DFT results

## Pd6ZrSi4 (P-6m2), In_Pd defect (4-fold site), 1 in 18
r2SCAN meta-GGA results
electronic density of states near the Fermi level (within about 0.4 eV): 0.354 states/eV per atom

## Ir3Cu (P4/mmm), Rh substituting for Ir (next to 12 Ir), 4.17% Rh
DFT-LDA results
electronic density of states near the Fermi level (within about 0.4 eV): 0.833 states/eV per atom

## Zn3Ag9La (P-1)
DFT-LDA results
electronic density of states near the Fermi level (within about 0.4 eV): 0.400 states/eV per atom

## FeTiBa2O6 (Fm-3m)
vdW-DF-cx results
electronic density of states near the Fermi level (within about 0.4 eV): 0.333 states/eV per atom
spin polarization near EF: -1.21 %
largest local magnetic moment (spin contribution): 2.863 μB

## Ni4Fe (R-3m), Cu_Ni defect (next to 3 Fe and 9 Ni), 1 in 28
r2SCAN meta-GGA results
electronic density of states near the Fermi level (within about 0.4 eV): 0.991 states/eV per atom
spin polarization near EF: -71.60 %
total spin magnetic moment of the cell: 39.12 μB
largest local magnetic moment (spin contribution): 2.892 μB

## Co6ZrGe6 (Immm)
r²SCAN+SOC results
electronic density of states near the Fermi level (within about 0.4 eV): 0.603 states/eV per atom

## TiO (P-62m), Lu substituting for Ti (3-fold site), 1 in 18
DFT (PBEsol) results
electronic density of states near the Fermi level (within about 0.4 eV): 0.155 states/eV per atom

## Ti3Ga2O (P4132), Al substituting for Ga, 1 in 8
OFR2 results
electronic density of states near the Fermi level (within about 0.4 eV): 0.458 states/eV per atom

## ZrPt3TeSe7 (P3m1), Br_Se defect (site 7 of 7), 1 in 21
rVV10 results
electronic density of states near the Fermi level (within about 0.4 eV): 0.352 states/eV per atom

## GaCo2Y2 (C2/m), Hg_Ga defect, 1 in 6
r2SCAN meta-GGA results
electronic density of states near the Fermi level (within about 0.4 eV): 0.722 states/eV per atom
spin polarization near EF: -23.54 %
largest local magnetic moment (spin contribution): 1.300 μB

## Ag3GaAl2 (Pmmn), neutral H interstitial, 24-atom cell
DFT-LDA results
electronic density of states near the Fermi level (within about 0.4 eV): 0.230 states/eV per atom

## BiAg4Sb (F-43m)
mBEEF results
remark: doubtful
electronic density of states near the Fermi level (within about 0.4 eV): 0.399 states/eV per atom